{"compound": "PdAu2Cl4", "space_group": "C2/m", "method": "r2SCAN+rVV10", "mass per unit volume [g/cm³]": 6.55, "cohesive energy (E_coh) [eV per atom]": 2.94}
{"compound": "Eu(OH)2I", "space_group": "P2_1/m", "method": "r2SCAN", "mass per unit volume [g/cm³]": 5.65, "decomposition energy ΔE_d (compound minus competing phases) [meV/atom]": -31, "cohesive energy (E_coh) [eV per atom]": 4.09, "Fermi-level density of states [per eV per atom]": 0.80}
{"compound": "HfIr2Pd", "space_group": "P4/mmm", "method": "r2SCAN", "mass per unit volume [g/cm³]": 18.01, "cohesive energy (E_coh) [eV per atom]": 6.95, "Fermi-level density of states [per eV per atom]": 0.56}
{"compound": "LuCuSi", "space_group": "P-6m2", "method": "r2SCAN", "mass per unit volume [g/cm³]": 8.45, "decomposition energy ΔE_d (compound minus competing phases) [meV/atom]": 18, "cohesive energy (E_coh) [eV per atom]": 4.97, "Fermi-level density of states [per eV per atom]": 0.36}